Simulation summary

| crystal | case | functional | result |
|---|---|---|---|
| the gas-phase protolysis Al(C2H5)3 + CH3SH → Al(C2H5)2(CH3S) + C2H6 | - | ωB97X-D3(BJ) | Al–C interatomic distance for the bond that reacts in the first reactant 1.96 angstrom; MBO(Al–C) for the reacting bond in the first reactant 1.03; first reactant's Hirshfeld charge on aluminum 0.57 e; separation between the H and S atoms of the second reactant's reacting bond 1.34 angstrom; Mayer bond order of the reacting H-S bond in the second reactant 0.98 |
| transition state of the gas-phase ligand exchange Ru(dmpd)2 + AlCl3 → Ru(dmpd)Cl + Al(dmpd)Cl2 | singlet path, step 1 of 2; dmpd: 2,4-dimethylpentadienyl | ωB97X-D3(BJ) | Al–C separation for the bond created by the reaction 2.02 angstrom; bond order (Mayer) of the Al–C bond formed on going from reactants to products 0.79 |
| the gas-phase protolysis Al(CH3CH(CH3)O)(CH3)2 + HBr → Al(CH3CH(CH3)O)(CH3)Br + CH4 | - | ωB97X-D3(BJ) | Al–C interatomic distance for the bond that reacts in the first reactant 1.95 angstrom; MBO(Al–C) for the reacting bond in the first reactant 1.08; first reactant's Hirshfeld charge on aluminum 0.61 e; separation between the H and Br atoms of the second reactant's reacting bond 1.42 angstrom; Mayer bond order of the reacting H-Br bond in the second reactant 0.99 |